Simulation summary

| Compound | Symmetry | Case | Functional | Atomic volume [Å3/atom] |
|---|---|---|---|---|
| KNaZn2F6 | Fm-3m | -3% uniaxial strain along [001] | PW91 | 13 |
| Li₂H | P3̄m1 | - | DFT (PBEsol) | 11 |
| LuSBr | Pmmn | - | rVV10 | 28 |
| ordered Ge₀.₅Si₀.₅O₂ | Ima2 | - | DFT (PBEsol) | 21 |